Calculated properties

crystal	space group	case	method	remark	result
Rh2Si	Pnma	-	DFT-r2SCAN	-	root mean square Fermi velocity 2.52 10⁵ m/s; plasma frequency for light polarized along a 2.96 eV; b-axis plasma frequency 2.87 eV; plasma energy along the c direction 3.45 eV
LaBi7Ti6O24	No. 1	-	DFT-HSE06	without LO-TO splitting	highest-frequency Γ mode without LO–TO splitting 876 cm⁻¹
CuHgInTe3(0 1 1)	No. 20	-	DFT-r2SCAN	-	surface energy 0.28 J m-2
SrNiO3	P63mc	-	DFT-r2SCAN	-	calculated VBM–CBM gap 1.73 eV
Pr2Tb3Ga4	P21/c	-	r2SCAN+rVV10	-	shear modulus G 34 GPa; elastic modulus (E) 86 GPa
LiSiS2	No. 13	-	r2SCAN+rVV10	-	incompressibility 38 GPa
Ag2CuCoO4	P2/m	temperature: 300	Boltzmann equation in PET-OMat, on a structure that the potential relaxed and DFT didn't	without scattering by spins	mean lattice thermal conductivity κ_L at 300 K (BTE, machine learning potential) 22.28 W/(m·K); κ_ph at 300 K along the most thermally conductive direction, from the BTE using a machine learning potential (MLP) 25.29 W/(m·K); min. principal κ_L (300 K, BTE, MLIP) 17.97 W/(m·K); κ_L,max/κ_L,min at 300 K (MLIP, BTE) 1.41; mean phonon thermal conductivity κ_ph at 300 K for isotopically pure material (Boltzmann transport, machine-learned force field) 22.67 W/(m·K); lattice thermal conductivity κ_a at 300 K (Boltzmann transport, ML potential) 18.00 W/(m·K)
LaNb3O9	C2/m	-	DFT-HSE06	-	ε_∞ 4.89; lowest zone-centre optical mode frequency -67 cm⁻¹; highest Γ-point phonon frequency including LO–TO splitting 995 cm⁻¹
Tl8S3Cl2	C2/m	-	HSE06 with spin-orbit coupling	-	minimum direct gap minus fundamental gap from HSE06 with spin-orbit coupling 0.05 eV; SOC-induced band gap narrowing (HSE06) 0.08 eV
CaBi2Se4	No. 62	temperature: 300	DFT-r2SCAN	-	lattice thermal conductivity along the c axis at 300 K (BTE, r2SCAN) 0.54 W/(m·K)
Pb2Bi2O2S3	No. 12	-	phonons at Γ and the response to a field (r2SCAN+rVV10)	-	static relative permittivity supplied to AMSET 54.6; effective polar-mode energy E_po 33 meV
HgGaSbTe	No. 160	-	Boltzmann equation in the hybrid HSE06	-	off-diagonal fraction κ_OD/κ_L at 300 K from phonon Boltzmann transport at the HSE06 level 2.00 %; ratio of largest to smallest principal lattice thermal conductivity at 300 K from the phonon Boltzmann equation at the HSE06 level 1.59; min. principal κ_L (300 K, BTE, HSE06) 1.95 W/(m·K); HSE06-BTE average phonon linewidth normalized by frequency at 300 K 3.00 %; orientation-averaged phonon thermal conductivity at 300 K calculated with the HSE06 hybrid functional 2.7 W/(m·K)